Simulation summary

| compound | space group | functional | density of states within about 0.4 eV of the Fermi energy [states/eV per atom] | spin polarization P close to the Fermi level [%] | largest local spin magnetic moment μ$_{spin}$ [Bohr magnetons] |
|---|---|---|---|---|---|
| Zn$_{2}$EuGe$_{2}$ | #129 | GGA-PBE | 0.650 | 67.82 | 6.556 |